Relaxed structures from a DFT study of interstitial H at the threading edge (a-type) dislocation in GaN (P63mc)

They can include metastable forms and reference structures, such as a clean host or a free molecule. Learned potentials proposed many of the starting structures, and made any amorphous part.

The defect in the dipole's cell (Ga340HN340, net moment 1 μB), relaxed in r2SCAN:
681
Lattice="27.1075 0 -0.0001 1.6682 27.6389 -0.0003 0 0 10.3674" pbc="T T T"
Ga 19.439 0.165 0.001
Ga 22.792 0.173 0
Ga 16.048 0.331 0.002
Ga 26.211 0.361 0.003
Ga 12.65 0.542 0.001
Ga 2.515 0.551 0.003
Ga 5.909 0.708 0.002
Ga 9.267 0.708 0.001
Ga 21.125 2.888 -0.001
Ga 0.714 3.096 0
Ga 4.134 3.296 0
Ga 7.596 3.474 0.001
Ga 27.398 8.523 -0.001
Ga 4.566 17.336 -0.001
Ga 2.957 20.052 0.001
Ga 12.315 20.109 0
Ga 6.07 20.153 0.001
Ga 9.199 20.171 0
Ga 4.38 22.848 -0.001
Ga 7.612 22.915 0
Ga 10.835 22.9 -0.001
Ga 22.781 24.993 0.006
Ga 19.298 25.175 -0.001
Ga 26.284 25.259 0.006
Ga 2.583 25.456 0.002
Ga 5.934 25.598 0.001
Ga 9.244 25.644 0
Ga 12.549 25.58 -0.001
Ga 21.278 19.584 0.053
N 21.158 8.39 1.947
N 24.29 8.415 1.947
N 18.035 8.453 1.947
N 27.401 8.532 1.946
N 14.947 8.595 1.945
N 3.333 8.748 1.938
N 11.931 8.808 1.934
N 6.159 9.155 1.891
N 9.116 9.195 1.885
N 19.645 11.211 1.939
N 22.704 11.179 1.939
N 25.755 11.266 1.939
N 16.616 11.352 1.94
N 1.653 11.469 1.937
N 13.623 11.553 1.937
N 4.585 11.781 1.923
N 10.69 11.83 1.92
N 7.633 11.927 1.917
N 21.185 13.963 1.929
N 24.21 13.995 1.93
N 18.184 14.106 1.933
N 27.202 14.193 1.935
N 15.202 14.312 1.937
N 3.058 14.467 1.934
N 12.226 14.53 1.933
N 6.098 14.63 1.931
N 9.18 14.649 1.931
N 22.698 16.705 1.912
N 19.731 16.84 1.923
N 25.669 16.893 1.926
N 16.765 17.069 1.934
N 1.521 17.18 1.938
N 13.772 17.263 1.938
N 4.559 17.351 1.939
N 7.64 17.418 1.939
N 10.725 17.387 1.939
N 24.118 19.543 1.895
N 21.299 19.63 1.94
N 18.388 19.809 1.924
N 27.02 19.886 1.938
N 15.387 19.991 1.939
N 2.964 20.062 1.942
N 12.314 20.119 1.944
N 6.071 20.157 1.945
N 9.199 20.176 1.945
N 20.482 22.418 1.928
N 25.007 22.489 1.944
N 17.272 22.638 1.948
N 28.26 22.7 1.949
N 19.441 0.139 1.972
N 22.788 0.143 1.971
N 16.049 0.304 1.967
N 26.208 0.323 1.966
N 2.513 0.517 1.965
N 12.651 0.513 1.966
N 5.908 0.686 1.97
N 9.265 0.688 1.97
N 17.817 2.921 1.964
N 21.124 2.869 1.963
N 24.441 2.913 1.964
N 0.713 3.063 1.964
N 14.459 3.075 1.963
N 4.133 3.262 1.968
N 11.052 3.282 1.968
N 7.595 3.463 1.982
N 19.516 5.63 1.957
N 22.763 5.618 1.957
N 16.256 5.719 1.959
N 26.035 5.687 1.959
N 2.257 5.845 1.963
N 12.944 5.886 1.962
N 5.678 6.116 1.974
N 9.53 6.163 1.972
N 4.384 22.838 1.953
N 14.051 22.8 1.951
N 7.612 22.907 1.953
N 10.833 22.894 1.953
N 22.776 24.963 1.987
N 19.296 25.163 1.969
N 26.284 25.222 1.971
N 2.584 25.427 1.962
N 15.889 25.395 1.961
N 5.933 25.577 1.962
N 9.243 25.627 1.962
N 12.548 25.562 1.961
H 21.108 21.647 2.204
Ga 22.656 18.508 2.55
Ga 19.805 18.682 2.548
Ga 19.461 2.002 2.592
Ga 22.785 2.005 2.592
Ga 16.104 2.148 2.592
Ga 26.163 2.16 2.594
Ga 2.462 2.351 2.597
Ga 12.712 2.353 2.595
Ga 5.894 2.54 2.6
Ga 9.295 2.545 2.599
Ga 21.136 4.717 2.591
Ga 17.865 4.769 2.591
Ga 24.412 4.759 2.592
Ga 0.628 4.897 2.593
Ga 14.558 4.914 2.59
Ga 4.022 5.093 2.599
Ga 11.174 5.119 2.596
Ga 7.587 5.324 2.635
Ga 19.577 7.474 2.592
Ga 22.732 7.461 2.592
Ga 25.885 7.527 2.593
Ga 16.44 7.56 2.592
Ga 1.9 7.667 2.594
Ga 13.346 7.709 2.592
Ga 4.93 7.878 2.595
Ga 10.342 7.918 2.592
Ga 21.166 10.226 2.591
Ga 18.089 10.292 2.591
Ga 24.255 10.251 2.591
Ga 15.053 10.439 2.59
Ga 27.32 10.37 2.592
Ga 3.225 10.585 2.589
Ga 12.059 10.646 2.586
Ga 6.144 10.947 2.588
Ga 9.142 10.979 2.586
Ga 19.648 13.04 2.587
Ga 22.706 13.005 2.587
Ga 25.758 13.095 2.588
Ga 16.634 13.192 2.586
Ga 1.656 13.305 2.588
Ga 13.647 13.395 2.586
Ga 4.619 13.592 2.59
Ga 10.675 13.638 2.588
Ga 7.643 13.723 2.589
Ga 21.18 15.777 2.579
Ga 24.226 15.808 2.581
Ga 18.187 15.939 2.578
Ga 27.226 16.019 2.588
Ga 15.212 16.153 2.585
Ga 3.086 16.292 2.59
Ga 6.116 16.446 2.591
Ga 12.217 16.355 2.589
Ga 9.177 16.465 2.59
Ga 25.661 18.695 2.591
Ga 16.836 18.906 2.585
Ga 1.492 19.011 2.591
Ga 13.816 19.096 2.588
Ga 4.542 19.177 2.591
Ga 7.64 19.243 2.591
Ga 10.742 19.214 2.59
Ga 18.784 21.595 2.564
Ga 26.746 21.697 2.591
Ga 15.608 21.814 2.579
Ga 2.812 21.884 2.589
Ga 12.415 21.948 2.587
Ga 6.017 21.986 2.589
Ga 9.219 22.007 2.589
Ga 20.955 24.202 2.585
Ga 24.624 24.284 2.604
Ga 17.518 24.453 2.586
Ga 28.051 24.516 2.592
Ga 14.174 24.63 2.587
Ga 4.296 24.667 2.59
Ga 7.599 24.741 2.59
Ga 10.879 24.729 2.59
Ga 22.778 26.867 2.593
Ga 19.372 27.013 2.584
Ga 26.21 27.058 2.595
Ga 15.968 27.228 2.592
Ga 2.519 27.256 2.594
Ga 5.91 27.417 2.593
Ga 12.591 27.405 2.592
Ga 9.254 27.472 2.593
Ga 7.649 8.443 2.716
Ga 23.855 21.199 2.711
N 21.137 4.729 4.55
N 17.868 4.783 4.55
N 24.412 4.776 4.55
N 19.58 7.471 4.539
N 22.731 7.461 4.54
N 25.88 7.526 4.538
N 16.449 7.554 4.537
N 1.885 7.66 4.533
N 13.368 7.696 4.531
N 4.9 7.854 4.523
N 10.381 7.89 4.519
N 7.655 8.15 4.51
N 21.166 10.214 4.533
N 24.26 10.239 4.533
N 18.084 10.275 4.533
N 15.046 10.417 4.531
N 27.33 10.353 4.532
N 3.237 10.566 4.528
N 12.052 10.626 4.526
N 6.161 10.903 4.505
N 9.13 10.938 4.502
N 19.638 13.016 4.525
N 22.711 12.985 4.525
N 25.777 13.073 4.526
N 16.616 13.164 4.527
N 1.675 13.285 4.529
N 13.631 13.372 4.528
N 4.638 13.568 4.521
N 10.661 13.614 4.52
N 7.646 13.701 4.516
N 21.176 15.742 4.513
N 24.252 15.776 4.513
N 18.16 15.9 4.516
N 27.239 16.006 4.526
N 15.198 16.131 4.528
N 3.1 16.273 4.529
N 12.205 16.336 4.528
N 6.122 16.431 4.528
N 9.173 16.45 4.527
N 22.712 18.431 4.47
N 19.746 18.6 4.482
N 25.635 18.704 4.519
N 16.84 18.891 4.527
N 1.486 18.998 4.533
N 13.816 19.081 4.534
N 4.542 19.168 4.536
N 7.639 19.236 4.536
N 10.741 19.205 4.535
N 23.559 21.316 4.528
N 18.859 21.598 4.526
N 26.688 21.704 4.548
N 15.63 21.812 4.541
N 2.797 21.888 4.546
N 12.423 21.949 4.544
N 6.013 21.99 4.545
N 9.22 22.01 4.545
N 19.461 2.025 4.558
N 22.789 2.029 4.558
N 16.102 2.179 4.555
N 26.164 2.192 4.555
N 2.463 2.385 4.559
N 12.712 2.382 4.559
N 5.895 2.563 4.568
N 9.294 2.566 4.568
N 0.624 4.92 4.551
N 14.565 4.933 4.55
N 4.019 5.121 4.56
N 11.179 5.143 4.559
N 7.592 5.334 4.593
N 20.971 24.228 4.552
N 24.612 24.318 4.57
N 17.53 24.472 4.556
N 28.042 24.537 4.556
N 14.179 24.645 4.552
N 4.292 24.686 4.553
N 10.88 24.742 4.552
N 7.599 24.757 4.552
N 22.779 26.892 4.569
N 19.372 27.057 4.554
N 26.211 27.093 4.56
N 2.519 27.289 4.557
N 15.969 27.257 4.557
N 5.912 27.442 4.559
N 12.59 27.427 4.558
N 9.255 27.492 4.559
Ga 19.44 0.175 5.186
Ga 22.795 0.179 5.186
Ga 16.041 0.345 5.187
Ga 26.211 0.36 5.187
Ga 12.649 0.543 5.185
Ga 2.514 0.55 5.186
Ga 5.909 0.707 5.186
Ga 9.266 0.708 5.185
Ga 17.815 2.946 5.182
Ga 21.126 2.89 5.183
Ga 24.445 2.94 5.183
Ga 0.714 3.096 5.184
Ga 14.457 3.106 5.182
Ga 4.134 3.296 5.184
Ga 11.051 3.315 5.182
Ga 7.596 3.474 5.185
Ga 19.518 5.639 5.18
Ga 22.763 5.629 5.18
Ga 16.26 5.729 5.177
Ga 26.032 5.701 5.179
Ga 2.252 5.86 5.176
Ga 12.95 5.897 5.172
Ga 5.681 6.142 5.171
Ga 9.525 6.194 5.168
Ga 18.037 8.444 5.181
Ga 21.158 8.385 5.182
Ga 24.289 8.41 5.182
Ga 27.399 8.522 5.183
Ga 14.952 8.58 5.181
Ga 3.327 8.729 5.182
Ga 11.942 8.786 5.178
Ga 6.195 9.1 5.162
Ga 9.091 9.141 5.157
Ga 19.64 11.195 5.182
Ga 22.706 11.165 5.182
Ga 25.765 11.25 5.183
Ga 16.607 11.33 5.18
Ga 1.665 11.45 5.18
Ga 13.616 11.53 5.178
Ga 4.609 11.754 5.176
Ga 10.674 11.802 5.174
Ga 7.637 11.903 5.173
Ga 21.181 13.938 5.18
Ga 24.223 13.97 5.182
Ga 18.168 14.075 5.18
Ga 27.217 14.176 5.18
Ga 15.188 14.289 5.178
Ga 3.079 14.445 5.18
Ga 12.211 14.508 5.179
Ga 6.108 14.614 5.179
Ga 9.175 14.633 5.179
Ga 22.711 16.655 5.18
Ga 19.708 16.778 5.179
Ga 25.672 16.887 5.179
Ga 16.758 17.046 5.179
Ga 1.533 17.16 5.182
Ga 13.763 17.243 5.182
Ga 4.567 17.336 5.183
Ga 7.642 17.407 5.182
Ga 10.72 17.373 5.182
Ga 24.055 19.581 5.168
Ga 18.423 19.775 5.189
Ga 26.999 19.871 5.182
Ga 15.399 19.974 5.184
Ga 2.956 20.052 5.185
Ga 12.318 20.109 5.184
Ga 6.069 20.153 5.184
Ga 9.2 20.171 5.184
Ga 24.929 22.478 5.174
Ga 17.286 22.639 5.191
Ga 28.234 22.704 5.18
Ga 4.377 22.847 5.183
Ga 14.063 22.804 5.183
Ga 7.612 22.915 5.184
Ga 10.838 22.899 5.183
Ga 22.791 25.015 5.203
Ga 19.27 25.237 5.204
Ga 26.283 25.257 5.191
Ga 15.888 25.42 5.187
Ga 2.582 25.455 5.186
Ga 5.934 25.597 5.185
Ga 9.244 25.643 5.184
Ga 12.549 25.58 5.184
Ga 21.279 19.254 5.312
Ga 20.377 22.551 5.308
N 2.512 0.516 7.149
N 12.65 0.514 7.149
N 17.816 2.924 7.148
N 21.125 2.871 7.147
N 24.441 2.914 7.148
N 0.713 3.063 7.148
N 14.456 3.08 7.147
N 19.516 5.631 7.141
N 22.764 5.619 7.141
N 16.255 5.72 7.142
N 26.036 5.688 7.143
N 2.257 5.845 7.146
N 12.942 5.888 7.145
N 21.158 8.39 7.131
N 24.29 8.415 7.131
N 18.035 8.452 7.131
N 27.402 8.532 7.13
N 14.946 8.595 7.129
N 3.333 8.748 7.122
N 11.931 8.809 7.118
N 6.159 9.155 7.074
N 9.115 9.196 7.069
N 19.645 11.21 7.123
N 22.704 11.178 7.122
N 25.756 11.266 7.123
N 16.615 11.35 7.123
N 1.653 11.47 7.121
N 13.623 11.553 7.12
N 4.585 11.782 7.107
N 10.69 11.83 7.104
N 7.633 11.927 7.1
N 21.185 13.96 7.112
N 24.212 13.992 7.115
N 18.181 14.101 7.117
N 27.201 14.195 7.118
N 15.201 14.312 7.12
N 3.058 14.468 7.118
N 12.225 14.531 7.117
N 6.097 14.631 7.115
N 9.179 14.649 7.115
N 22.702 16.696 7.1
N 19.722 16.827 7.107
N 25.664 16.898 7.11
N 16.765 17.069 7.118
N 1.52 17.181 7.122
N 13.771 17.263 7.122
N 4.558 17.351 7.123
N 7.64 17.418 7.123
N 10.725 17.387 7.122
N 21.286 19.55 7.1
N 24.096 19.555 7.082
N 18.395 19.81 7.111
N 27.014 19.887 7.121
N 15.386 19.992 7.122
N 2.961 20.061 7.126
N 12.313 20.118 7.127
N 6.07 20.157 7.128
N 9.198 20.176 7.129
N 20.47 22.46 7.128
N 24.984 22.487 7.126
N 17.278 22.628 7.133
N 28.25 22.698 7.133
N 4.381 22.837 7.136
N 14.052 22.798 7.135
N 7.611 22.906 7.137
N 10.833 22.893 7.137
N 2.583 25.426 7.146
N 15.887 25.395 7.146
N 5.932 25.576 7.145
N 9.242 25.627 7.146
N 12.548 25.562 7.145
N 19.44 0.148 7.155
N 22.788 0.146 7.156
N 16.043 0.318 7.151
N 26.208 0.323 7.15
N 5.908 0.685 7.154
N 9.265 0.688 7.154
N 4.133 3.261 7.152
N 11.051 3.282 7.152
N 7.595 3.463 7.165
N 5.678 6.116 7.158
N 9.529 6.163 7.156
N 22.779 24.973 7.174
N 19.278 25.207 7.162
N 26.283 25.221 7.154
Ga 19.462 2.006 7.777
Ga 22.785 2.006 7.777
Ga 16.1 2.156 7.778
Ga 26.163 2.16 7.778
Ga 2.462 2.351 7.78
Ga 12.711 2.353 7.779
Ga 5.893 2.54 7.783
Ga 9.294 2.545 7.782
Ga 21.136 4.718 7.775
Ga 17.865 4.771 7.775
Ga 24.412 4.76 7.775
Ga 0.628 4.897 7.777
Ga 14.557 4.917 7.775
Ga 4.022 5.093 7.783
Ga 11.173 5.12 7.78
Ga 7.587 5.325 7.819
Ga 19.577 7.474 7.776
Ga 22.732 7.462 7.776
Ga 25.886 7.527 7.777
Ga 16.44 7.561 7.776
Ga 1.9 7.667 7.778
Ga 13.345 7.71 7.776
Ga 4.93 7.878 7.779
Ga 10.342 7.919 7.775
Ga 21.166 10.226 7.775
Ga 18.089 10.292 7.775
Ga 24.255 10.251 7.776
Ga 15.052 10.438 7.774
Ga 27.321 10.37 7.776
Ga 3.225 10.585 7.773
Ga 12.059 10.647 7.77
Ga 6.143 10.947 7.772
Ga 9.142 10.979 7.769
Ga 19.647 13.038 7.772
Ga 22.705 13.003 7.772
Ga 25.759 13.093 7.774
Ga 16.632 13.189 7.772
Ga 1.655 13.306 7.772
Ga 13.646 13.395 7.77
Ga 4.619 13.593 7.774
Ga 10.674 13.638 7.772
Ga 7.643 13.723 7.772
Ga 21.178 15.774 7.766
Ga 24.229 15.804 7.773
Ga 18.182 15.933 7.771
Ga 27.223 16.023 7.771
Ga 15.211 16.154 7.769
Ga 3.085 16.293 7.774
Ga 6.115 16.446 7.775
Ga 12.217 16.355 7.773
Ga 9.176 16.465 7.774
Ga 22.664 18.495 7.774
Ga 19.785 18.669 7.772
Ga 25.648 18.706 7.77
Ga 16.837 18.911 7.766
Ga 1.487 19.013 7.775
Ga 13.816 19.096 7.772
Ga 4.54 19.177 7.775
Ga 7.639 19.243 7.774
Ga 10.742 19.214 7.774
Ga 18.86 21.602 7.75
Ga 26.725 21.697 7.773
Ga 15.618 21.815 7.765
Ga 2.806 21.884 7.771
Ga 12.417 21.948 7.77
Ga 6.015 21.986 7.772
Ga 9.219 22.006 7.772
Ga 20.946 24.172 7.788
Ga 24.617 24.287 7.787
Ga 17.524 24.448 7.766
Ga 28.048 24.515 7.776
Ga 14.175 24.629 7.771
Ga 4.295 24.666 7.774
Ga 7.598 24.741 7.774
Ga 10.879 24.729 7.773
Ga 22.775 26.869 7.778
Ga 19.366 27.031 7.782
Ga 26.209 27.058 7.778
Ga 15.969 27.228 7.776
Ga 2.519 27.256 7.778
Ga 5.91 27.416 7.777
Ga 12.591 27.404 7.776
Ga 9.254 27.472 7.777
Ga 7.649 8.443 7.9
Ga 23.779 21.224 7.88
N 19.46 2.02 9.743
N 22.788 2.026 9.742
N 16.105 2.171 9.741
N 26.164 2.193 9.739
N 2.463 2.385 9.743
N 12.713 2.381 9.743
N 21.137 4.728 9.734
N 17.868 4.782 9.734
N 24.411 4.776 9.734
N 0.624 4.921 9.735
N 14.566 4.931 9.735
N 4.019 5.121 9.744
N 11.18 5.143 9.743
N 19.58 7.471 9.723
N 22.731 7.461 9.724
N 25.879 7.526 9.722
N 16.45 7.553 9.721
N 1.884 7.66 9.717
N 13.369 7.695 9.715
N 4.9 7.854 9.707
N 10.381 7.89 9.703
N 7.655 8.15 9.694
N 21.166 10.216 9.717
N 24.259 10.241 9.717
N 18.085 10.277 9.717
N 15.048 10.418 9.716
N 27.327 10.355 9.716
N 3.236 10.566 9.712
N 12.053 10.625 9.709
N 6.161 10.903 9.689
N 9.13 10.938 9.685
N 19.64 13.021 9.71
N 22.709 12.99 9.71
N 25.77 13.08 9.711
N 16.621 13.168 9.712
N 1.674 13.285 9.712
N 13.631 13.371 9.712
N 4.638 13.568 9.705
N 10.661 13.614 9.704
N 7.646 13.701 9.7
N 21.175 15.753 9.696
N 24.233 15.797 9.703
N 18.174 15.913 9.707
N 27.237 16.005 9.709
N 15.198 16.129 9.712
N 3.099 16.273 9.712
N 12.205 16.335 9.712
N 6.122 16.431 9.711
N 9.172 16.45 9.711
N 22.665 18.489 9.687
N 19.769 18.633 9.696
N 25.641 18.701 9.698
N 16.827 18.884 9.708
N 1.487 18.997 9.717
N 13.811 19.08 9.718
N 4.542 19.167 9.719
N 7.639 19.236 9.719
N 10.739 19.204 9.719
N 23.605 21.319 9.716
N 18.791 21.6 9.711
N 26.703 21.704 9.73
N 15.613 21.814 9.727
N 2.802 21.888 9.728
N 12.417 21.949 9.728
N 6.014 21.99 9.728
N 9.218 22.01 9.728
N 17.526 24.474 9.738
N 28.044 24.538 9.74
N 14.177 24.647 9.736
N 4.293 24.687 9.737
N 10.88 24.743 9.735
N 7.598 24.757 9.736
N 26.212 27.094 9.743
N 2.519 27.29 9.74
N 15.969 27.257 9.74
N 5.912 27.443 9.742
N 12.59 27.428 9.742
N 9.255 27.493 9.742
N 5.895 2.564 9.752
N 9.294 2.567 9.752
N 7.592 5.334 9.777
N 20.976 24.159 9.763
N 24.618 24.318 9.754
N 22.777 26.881 9.754
N 19.378 27.031 9.751
Ga 6.195 9.1 10.345
Ga 9.091 9.141 10.341
Ga 24.067 19.579 10.346
Ga 20.563 22.284 10.313
Ga 17.815 2.943 10.366
Ga 24.444 2.939 10.366
Ga 14.459 3.101 10.366
Ga 11.052 3.315 10.365
Ga 19.518 5.638 10.364
Ga 22.763 5.629 10.364
Ga 16.261 5.728 10.361
Ga 26.032 5.702 10.363
Ga 2.251 5.861 10.359
Ga 12.951 5.896 10.356
Ga 5.681 6.142 10.355
Ga 9.525 6.194 10.352
Ga 18.037 8.445 10.365
Ga 21.158 8.386 10.365
Ga 24.289 8.411 10.366
Ga 14.953 8.58 10.364
Ga 3.327 8.729 10.366
Ga 11.943 8.786 10.362
Ga 19.641 11.199 10.365
Ga 22.706 11.169 10.366
Ga 16.609 11.333 10.364
Ga 25.762 11.255 10.366
Ga 1.664 11.45 10.364
Ga 13.616 11.53 10.362
Ga 4.608 11.753 10.36
Ga 10.674 11.801 10.358
Ga 7.637 11.902 10.357
Ga 21.181 13.951 10.363
Ga 24.215 13.986 10.364
Ga 18.174 14.087 10.362
Ga 27.216 14.176 10.364
Ga 15.189 14.288 10.362
Ga 3.078 14.445 10.364
Ga 12.212 14.508 10.363
Ga 6.108 14.614 10.363
Ga 9.175 14.633 10.363
Ga 22.686 16.707 10.36
Ga 19.73 16.823 10.36
Ga 25.669 16.887 10.361
Ga 16.76 17.045 10.36
Ga 1.532 17.159 10.365
Ga 13.764 17.242 10.365
Ga 7.642 17.407 10.366
Ga 10.72 17.373 10.366
Ga 18.405 19.782 10.354
Ga 27.002 19.87 10.365
Ga 15.393 19.975 10.365
Ga 24.957 22.482 10.354
Ga 17.283 22.642 10.356
Ga 28.243 22.705 10.362
Ga 14.056 22.805 10.364
Ga 15.892 25.419 10.366
